The reaction [C6H5N]H* + HfCl4 → [C6H5N]HfCl3* + HCl at a full inhibitor layer of aniline (bound by aniline + OH* → C6H6N* + H2O; 2.3 per nm²), less one molecule per cell, on hydroxylated monoclinic ZrO2(-111), with 4.5 bridging OH per nm² (1.33 nm² cell) was studied in HSE06-D3(BJ)//r²SCAN+rVV10 (remark: not checked against measurements), where its E(separated products) − E(separated reactants) equals -1.73 eV.
Within rev-vdW-DF2, Al(CH3)Cl* dissociation to Al(CH3)* + Cl* at the (0001) surface of ruthenium (remark: this method puts whole depositions too far uphill) is found to have a reaction energy with each species adsorbed separately of -0.44 eV.